Fe₃Ge₂O₈ (C2/m, #12) by r2SCAN+U => ΔH_f -1.72 eV atom⁻¹